First-principles data

Task: estimate the DFT (PBEsol) result for the point defect W(Co) in B2 FeCo (1 of 16 replaced).
Answer: near-Fermi-level density of states (DOS, window half-width ≈ 0.4 eV) 0.955 states/eV per atom, degree of spin polarisation around EF -54.96 %, net spin magnetic moment per cell 67.5 μB and highest spin moment of any atom 2.716 μB